Computed values

We ran DFT (PBEsol) on Cl4 Fr5 H1 (I4/m, #87) and found that its energy of formation is -1.56 eV/atom.
We ran PET-OMat-S (machine-learned potential) on Al2 Pt4 Ti1 Y1 (P6̄m2, #187) and found that its lowest optical phonon at the zone centre (negative if imaginary) is 51.96 cm⁻¹.
When InGaAl2P4 (Cm) (-3% biaxial strain in the (001) plane) is calculated with r2SCAN meta-GGA, the energy relative to the unstrained cell is 19.26 meV/atom and the mean in-plane stress, positive in tension is -4.864 GPa.
We ran SevenNet-l3i5 (machine-learned potential) on Ca1 O2 Zn1 (R3̄m, #166) and found that its energy of formation is -2.05 eV/atom.
When As2 Cs1 Mg4 P1 (P4/mmm, #123) (+2% biaxial strain in the (100) plane) is calculated with r2SCAN+SOC, the computed band gap is 1.71 eV.
When B1 Ga1 P4 Sc2 (Pm, #6) is calculated with HSE06 hybrid DFT, the volume is 17.3 Å³/atom.
We ran PET-OMat-S (machine-learned potential) on Al2 C3 Ta1 (P3̄m1, #164) (on the lattice of Zr2TaC3) (remark: without LO-TO splitting) and found that its top optical phonon is 514 cm-1.
When Ba2 Cd1 Ga6 Mg1 (C222, #21) is calculated with PET-OMAD-S (machine-learned potential), the energy of formation is -0.40 eV/atom.
When Hf1 Mn1 Ti4 (C2/m, #12) (-2.4% biaxial strain in the (001) plane) is calculated with r2SCAN meta-GGA, the lattice constant a is 9.363 Å, the lattice constant b is 4.367 Å, the lattice constant c is 5.544 Å, the density is 7.300 g/cm³, the mean distance to the nearest neighbour is 2.520 Å and the shortest distance from Hf to its first shell of neighbours is 2.772 Å.
When Al2 Ga2 Ge1 O8 (C2/m, #12) is calculated with DFT (PBEsol), the mean electron mass is 0.32 m_e.
When Au1 La1 Y1 Zn1 (P4mm, #99) is calculated with DFT (PBEsol), the bulk modulus is 70 GPa.
When Al1 B8 Mg3 (P6/mmm, #191) is calculated with PET-OMAD-S (machine-learned potential), the bulk modulus is 157 GPa.